Computed values

formula, space group, system, theory, remark, result
Au, "Fm-3m, no. 225", "V solute substituting for Au at the 60° dislocation with Burgers vector 1/2⟨110⟩, Burgers vector 1/2⟨110⟩, line along ⟨110⟩, glide plane (111), one defect per 8.7 Å of line", RPBE on PBEsol geometries, "the same calculation in r2SCAN missed its lab check in other metals; only the best place tried, as it's hardly bound or is repelled", "defect–dislocation interaction energy, with attraction counted as positive -0.01 eV"
splitting of CCHCHC* into CHCHC* + C* on Si-terminated MoSi2(10-11) (hexagonal phase), -, -, harmonic transition-state theory on rev-vdW-DF2, this method missed its lab check on barriers, "log10(kf/s⁻¹) at 200 °C -0.6; log10(kf/s⁻¹) at 300 °C 1.9; log10(kf/s⁻¹) at 400 °C 3.7; lg(k_rev/s⁻¹) at 300 °C, site-normalised, unit coverages 0.1"